- substrate-free HfO2 film with a thickness of 12 cation layers, cut parallel to the (001) plane of the polar Pca21 crystal, polar axis c, bare, faces named by its polarization as cut: LDA on r²SCAN+rVV10 geometries (remark: not checked against measurements; the film left that phase as it relaxed, and what it became depends on the search; the phase may yet survive in DFT; a lower form may have been missed) surface excess energy per unit area relative to the parent crystal, averaged over both sides 2.058 J m-2, energy with respect to the bulk monoclinic (P21/c) phase 329.0 meV per cation, vacuum level step across the film (positive-polarization side minus negative-polarization side) 0.01 eV
- substrate-free ZrO2 film with a thickness of 6 cation layers, cut parallel to the (111) plane of the polar Pca21 crystal, polar axis c, bare: one-shot HSE06 on r²SCAN+rVV10 orbitals and geometries (remark: not checked against measurements; includes the effect of the field from its faces' net charge) surface excess energy per unit area relative to the parent crystal, averaged over both sides 1.270 J m-2, energy with respect to the bulk monoclinic (P21/c) phase 364.7 meV per cation
- t-Hf0.5Zr0.5O2 (112) slab in vacuum (P42/nmc, 8 cation layers), indexed on a 3.6 × 3.6 × 5.2 Å cell, Hf and Zr in alternate planes, bare: r²SCAN+rVV10 (remark: not checked against measurements; the film left that phase as it relaxed, and what it became depends on the search) surface excess energy per unit area relative to the parent crystal, averaged over both sides 1.774 J m-2, energy with respect to the bulk monoclinic (P21/c) phase 602.5 meV per cation, absolute vacuum-level difference between the two surfaces 0.00 eV